Computed values

At the r²SCAN+rVV10 level, a neutral Co vacancy (site 2 of 4) in TiTaIr2Co4 (Pmm2) (32-atom cell) shows a mean density of states in a window of roughly ±0.4 eV centred on E_F of 0.710 states/eV per atom, a spin polarization near the Fermi level of -53.74 %, a M_tot per cell of 15.75 μ_B and a largest local spin magnetic moment μ_spin of 1.332 μ_B.
According to DFT-PBEsol, P at the Bi position (P(Bi)) in La-Ni-Bi compound LaNiBi (P63/mmc) (1 in 12) (remark: doubtful: the cells may differ in a second way, such as a distortion that only some of them made, so their differences needn't come from the stated change) has a mean density of states in a window of roughly ±0.4 eV centred on E_F of 0.590 states/eV per atom.
At the DFT (LDA) level, a neutral Rh vacancy defect (Vac(Rh)) (site 2 of 3) in strontium rhodium bismuth antimonide Sr2Rh4BiSb3 (C222) (30-atom cell) shows a mean density of states in a window of roughly ±0.4 eV centred on E_F of 0.676 states/eV per atom.
According to DFT-PBEsol, N at the C position (N(C)) (next to 3 Nb and 2 Ta) in tantalum niobium carbide TaNbC2 (P-6m2) (1 in 16) (remark: doubtful) has a mean density of states in a window of roughly ±0.4 eV centred on E_F of 0.395 states/eV per atom.
At the DFT (LDA) level, the Ag-Cu-Al compound AgCu2Al4 (R-3m) shows a mean density of states in a window of roughly ±0.4 eV centred on E_F of 0.290 states/eV per atom.
At the DFT-PBEsol level, a neutral Cu-on-Al antisite (Cu(Al)) (next to 11 Al, 2 Cu and 2 Ru) in Ru-Ir-Cu-Al compound RuIrCu2Al8 (C222) (36-atom cell) shows a mean density of states in a window of roughly ±0.4 eV centred on E_F of 0.371 states/eV per atom.
At the DFT-PBEsol level, Cu at the Ga position (Cu(Ga)) in calcium rhodium gallium germanide CaRh3GaGe (P-6m2) (1 in 6) shows a mean density of states in a window of roughly ±0.4 eV centred on E_F of 0.544 states/eV per atom.
At the DFT-r2SCAN level, Cd at the In position (Cd(In)) in Zr-Pd-In compound Zr6PdIn (Pm-3) (1 in 4) shows a mean density of states in a window of roughly ±0.4 eV centred on E_F of 1.041 states/eV per atom.
According to rev-vdW-DF2, Bi at the Zr position (Bi(Zr)) in cobalt zirconium silicide Co2ZrSi2 (I4/mmm) (1 in 5) has a mean density of states in a window of roughly ±0.4 eV centred on E_F of 0.607 states/eV per atom.
At the DFT-PBEsol level, Pd substituting for Cu (next to 3 Ga and 6 La) in LaCuGa (P31m) (1 in 18) shows a mean density of states in a window of roughly ±0.4 eV centred on E_F of 0.565 states/eV per atom.
According to SOGGA, a neutral O interstitial in Ti3RuPd4 (P4/mmm) (32-atom cell) has a mean density of states in a window of roughly ±0.4 eV centred on E_F of 0.578 states/eV per atom.
At the MS-PBEl level, a neutral Mo-on-W antisite (Mo(W)) (site 3 of 3) in tungsten molybdenum carbide W4Mo2C3 (Cm) (27-atom cell) shows a mean density of states in a window of roughly ±0.4 eV centred on E_F of 0.568 states/eV per atom.
According to r²SCAN+D3(BJ)-ATM, S at the O position (S(O)) (next to 6 Cd) in cadmium mercury oxide Cd4HgO5 (C2/m) (1 in 15) has a mean density of states in a window of roughly ±0.4 eV centred on E_F of 0.269 states/eV per atom.
According to TM, the Pd-Ni-In compound Pd9NiIn2 (P4/mmm) has a mean density of states in a window of roughly ±0.4 eV centred on E_F of 0.969 states/eV per atom.
At the AM05 level, a neutral Pd vacancy defect (Vac(Pd)) (site 6 of 6) in palladium indium arsenide Pd3InAs (P1) (30-atom cell) shows a mean density of states in a window of roughly ±0.4 eV centred on E_F of 0.414 states/eV per atom.
At the optB86b-vdW level, In at the Ga position (In(Ga)) in Mg-Zn-Ga compound Mg6ZnGa (Amm2) (1 in 8) shows a mean density of states in a window of roughly ±0.4 eV centred on E_F of 0.387 states/eV per atom.
According to optB88-vdW, the zirconium nitride ZrN (I4/mmm) (under +1.6% of biaxial strain in the (001) plane) has a mean density of states in a window of roughly ±0.4 eV centred on E_F of 0.319 states/eV per atom.
At the DFT-PBEsol level, a neutral U vacancy in UAs (Fm-3m) (32-atom cell) shows a mean density of states in a window of roughly ±0.4 eV centred on E_F of 2.760 states/eV per atom, a spin polarization near the Fermi level of 72.51 % and a largest local spin magnetic moment μ_spin of 1.859 μ_B.
According to HSE03, Zn at the Pd position (Zn(Pd)) in Pd-Cu compound PdCu5 (Cmmm) (25% Zn) has a mean density of states in a window of roughly ±0.4 eV centred on E_F of 0.229 states/eV per atom.
According to MS-B86bl, the barium platinum arsenide Ba2PtAs2 (C2/m) has a mean density of states in a window of roughly ±0.4 eV centred on E_F of 0.426 states/eV per atom.
At the DFT-r2SCAN level, the scandium titanium phosphide ScTi3P2 (I4mm) shows a mean density of states in a window of roughly ±0.4 eV centred on E_F of 0.736 states/eV per atom.
According to BEEF-vdW, the Co-Al-Ga compound Co2Al3Ga (Pn-3m) has a mean density of states in a window of roughly ±0.4 eV centred on E_F of 0.629 states/eV per atom and an alloy formation enthalpy from the Fm-3m parent compounds CoAl2 and CoGa2 of -0.984 meV per atom.
According to DFT-r2SCAN, the radium calcium platinum oxide Ra2CaPtO6 (Fm-3m) has a mean density of states in a window of roughly ±0.4 eV centred on E_F of 0.654 states/eV per atom.
According to r²SCAN+rVV10, In at the Zn position (In(Zn)) in hafnium zinc oxide Hf3ZnO (Cmcm) (1 in 6) has a mean density of states in a window of roughly ±0.4 eV centred on E_F of 0.510 states/eV per atom.